DFT results

With HSE06, we obtain for BaAg2GeS3Se in P21 (under biaxial strain of -1% in the (100) plane) a longest distance from Se to its first shell of neighbours of 2.878 Å and a strain normal to the (100) plane of 1.573 %.

With HSE06, we obtain for RbAu2PSe4 in I222 (under biaxial strain of +2.25% in the (001) plane) (remark: doubtful: two programs disagree under PBEsol) a longest distance from Se to its first shell of neighbours of 2.449 Å.

With r²SCAN, we obtain for GeSe2 in Fdd2 (-2.4% biaxial strain in the (100) plane) a longest distance from Se to its first shell of neighbours of 2.378 Å and a strain normal to the (100) plane of 1.532 %.

With PBEsol, we obtain for Sb4Te4Se3S in P1 a longest distance from Se to its first shell of neighbours of 2.909 Å.

Calculations on Cu2CdGeSe2Te2 in C2 (under biaxial strain of -1.6% in the (010) plane) with HSE06 yield a longest distance from Se to its first shell of neighbours of 2.676 Å and a strain normal to the (010) plane of 1.883 %.

Calculations on V3Se4 in P-1 (+2.25% [100] uniaxial strain) with PBEsol yield a longest distance from Se to its first shell of neighbours of 2.718 Å and a mean transverse strain of -0.454 %.

Calculations on GaAlSe3 in Cmc21 with r²SCAN+D3(BJ) yield a longest distance from Se to its first shell of neighbours of 2.697 Å.

Calculations on Hf5ZrSe8 in P1 (+1% uniaxial strain along [001]) with r²SCAN yield a longest distance from Se to its first shell of neighbours of 2.917 Å and a mean transverse strain of -0.330 %.

Calculations on HgZn4SeTe4 in Cm (at a pressure of 3 GPa) with HSE06 yield a longest distance from Se to its first shell of neighbours of 2.495 Å and a change in volume of -5.355 %.

Calculations on Zr3Se in Cmcm (+1.5% [010] uniaxial strain) with r²SCAN yield a longest distance from Se to its first shell of neighbours of 2.995 Å and a mean transverse strain of -0.399 %.

With HSE06, we obtain for Pb4Cd2TeSSe4 in C2 (under biaxial strain of +0.8% in the (100) plane) a longest distance from Se to its first shell of neighbours of 3.212 Å.

With r²SCAN, we obtain for LuInSc2Tl4Se8 in C2/m (at 1 GPa) a longest distance from Se to its first shell of neighbours of 2.797 Å and a change in volume of -2.035 %.

With PBEsol, we obtain for VSnS3Se in Ima2 (under biaxial strain of +2% in the (001) plane) a longest distance from Se to its first shell of neighbours of 2.889 Å and a strain normal to the (001) plane of -0.873 %.

Calculations on TiSe in Pnma (-0.8% [001] uniaxial strain) with r²SCAN yield a longest distance from Se to its first shell of neighbours of 2.771 Å and a mean transverse strain of 0.210 %.

With HSE06+D3, we obtain for Hf2TiSe6 in C2/m (+1% uniaxial strain along [010]) a longest distance from Se to its first shell of neighbours of 2.668 Å and a mean transverse strain of -0.176 %.

With HSE06, we obtain for Al2Ga2S5Se in C2 (under biaxial strain of -0.75% in the (001) plane) a longest distance from Se to its first shell of neighbours of 2.559 Å and a strain normal to the (001) plane of 0.463 %.

Calculations on C4H9NO2Se in P-1 (-1% [010] uniaxial strain) with r²SCAN+D3(BJ) yield a longest distance from Se to its first shell of neighbours of 1.468 Å and a mean transverse strain of 0.331 %.

Calculations on Mo2ReSSe5 in Cm (at a pressure of 8 GPa) with r²SCAN+D3(BJ) yield a longest distance from Se to its first shell of neighbours of 2.512 Å and a change in volume of -10.64 %.

With r²SCAN, we obtain for SnGe4Se5 in Immm (-2% [001] uniaxial strain) a longest distance from Se to its first shell of neighbours of 2.939 Å.

Calculations on TlCu3Se2 in C2/m (under biaxial strain of +3% in the (001) plane) with HSE06 yield a longest distance from Se to its first shell of neighbours of 2.838 Å and a strain normal to the (001) plane of -3.737 %.

With r²SCAN, we obtain for Fe2TeSeS2 in Pm (at a pressure of 8 GPa) a longest distance from Se to its first shell of neighbours of 2.530 Å and a change in volume of -5.695 %.

With HSE06, we obtain for Pb5SnS5Se in Pm (-2% [100] uniaxial strain) a longest distance from Se to its first shell of neighbours of 3.050 Å.

Calculations on Sc2Se3 in Fddd (under biaxial strain of -2% in the (001) plane) with HSE06 yield a longest distance from Se to its first shell of neighbours of 2.726 Å and a strain normal to the (001) plane of 1.047 %.

With PBEsol, we obtain for Cu2GeSe3 in Cc (-1% uniaxial strain along [100]) a longest distance from Se to its first shell of neighbours of 2.506 Å and a mean transverse strain of 0.308 %.

With r²SCAN+D3(BJ), we obtain for TeSe3O8 in Pm (+2% [010] uniaxial strain) a longest distance from Se to its first shell of neighbours of 1.828 Å and a mean transverse strain of -0.357 %.

Calculations on Al3GaSe6 in Cm (+1.5% biaxial strain in the (001) plane) with HSE06 yield a longest distance from Se to its first shell of neighbours of 2.478 Å and a strain normal to the (001) plane of -0.628 %.

With HSE06, we obtain for Mg4Zn3CdSe8 in C2 (+4.5% [001] uniaxial strain) a longest distance from Se to its first shell of neighbours of 2.653 Å and a mean transverse strain of -1.528 %.

With HSE06, we obtain for MgCu2SiSe4 in Pmn21 a longest distance from Se to its first shell of neighbours of 2.611 Å.

With PBEsol, we obtain for Cu4Cd2Ge2SeSTe6 in Cm (under biaxial strain of +3% in the (001) plane) a longest distance from Se to its first shell of neighbours of 2.667 Å and a strain normal to the (001) plane of -2.498 %.

Calculations on Y7Ni2TeSe in Imm2 (+0.5% [001] uniaxial strain) with r²SCAN yield a longest distance from Se to its first shell of neighbours of 3.217 Å and a mean transverse strain of -0.135 %.

Calculations on HfSSe in C2/m (at a pressure of 6 GPa) with r²SCAN+D3(BJ) yield a longest distance from Se to its first shell of neighbours of 2.630 Å and a change in volume of -11.30 %.

With HSE06, we obtain for Ge2SeTe in Cm (under biaxial strain of +1.5% in the (001) plane) a longest distance from Se to its first shell of neighbours of 3.251 Å and a strain normal to the (001) plane of -1.150 %.